monoclinic Mg2GeSiO6 (No. 9), uniaxial [010] strain of +3.6% by HSE06@PBE => calculated bandgap energy 5.47 eV
cubic sodium lanthanum titanate (NaLaTi2O6) (No. 225), in the NaLaHf2O6 lattice by HSE06 hybrid DFT => calculated bandgap energy 2.83 eV
cuprite-type argentous oxide (No. 224) by DFT (PBE) (remark: doubtful: the gap is so narrow that the bands may be crossed or inverted) => calculated bandgap energy 0.11 eV; vs experiment: band gap 1.35 eV (approximate)
monoclinic AlIn3Cu4O8 (No. 10), pressurized to 6 GPa by SCAN => calculated bandgap energy 0.97 eV
tetragonal GaMn2CrN (No. 131) by DFT-LDA => calculated bandgap energy 0.00 eV
monoclinic ruthenium(VIII) oxide (RuO4) (No. 15), pressurized to 2 GPa by HSE06@PBE => calculated bandgap energy 3.54 eV
trigonal Pd2Mg2LiNaH6 (No. 164) by HSE06 hybrid DFT => calculated bandgap energy 0.00 eV
monoclinic ordered Sn0.5Ge0.5Te (No. 6), biaxially strained by +3% in the (001) plane by GLLB-SC => calculated bandgap energy 0.45 eV